crystal; symmetry; case; functional; remark; γ_surf [J m-2]
Zn5TeSe4; R3m; (11-20) surface; r2SCAN+rVV10; -; 0.48
intermetallic Ag7In6; No. 166; (10-11) facet; r2SCAN meta-GGA; -; 0.53
Cs3Hg4; Immm; (107) surface; r2SCAN+rVV10; -; 0.25
intermetallic Ti2Nb3Mo4; No. 139; (110) facet; r2SCAN meta-GGA; -; 2.39
intermetallic YPt2Sn; No. 194; (10-10) facet; r2SCAN+rVV10; -; 1.69
zirconium nickel silicide ZrNiSi; No. 62; (112) facet, no spin; r2SCAN meta-GGA; -; 2.21
manganese palladium germanide MnPd3Ge2; No. 62; (111) facet; r2SCAN meta-GGA; -; 1.20
TmMoO4; C2/c; (021) surface; r2SCAN meta-GGA; -; 1.10
BeSiSb2; No. 122; (213) facet; r2SCAN+rVV10; may be polar; 1.07
barium carbonate; No. 160; (01-12) facet; r2SCAN meta-GGA; may be polar; 0.53
Mn2Si; I4/mmm; (001) surface; r2SCAN meta-GGA; -; 2.41
Mg3CdGa8Sn4N16; No. 119; (116) facet; r2SCAN meta-GGA; -; 1.97
rubidium cerium telluride RbCeTe2; No. 166; (10-11) facet; r2SCAN+rVV10; -; 0.53
Cu12Sb3AsS16; No. 38; (100) facet; r2SCAN meta-GGA; -; 0.33
Ta6C3N; No. 146; (01-15) facet; r2SCAN meta-GGA; -; 3.06
Zr2WO6; C2/m; (021) surface; r2SCAN+U+rVV10; -; 1.26
intermetallic V4Zn5; No. 139; (301) facet; r2SCAN meta-GGA; -; 1.82
BeHgSi2P4; I-4; (101) surface; r2SCAN meta-GGA; may be polar; 1.03
intermetallic Hf2CuAl3; No. 166; (11-20) facet; r2SCAN meta-GGA; -; 1.98
PtSeS; No. 156; (0001) facet; r2SCAN+rVV10; -; 0.23
MnSi15N32; R-3; (3-2-12) surface; r2SCAN meta-GGA; -; 3.13
AlTi2O5; Cmcm; (023) surface; r2SCAN meta-GGA; -; 0.95
intermetallic Sc2RuAg; No. 225; (311) facet; r2SCAN+rVV10; -; 1.92
magnesium mercury chromium sulfide Mg4Hg11CrS16; No. 121; (110) facet; r2SCAN+rVV10; -; 0.47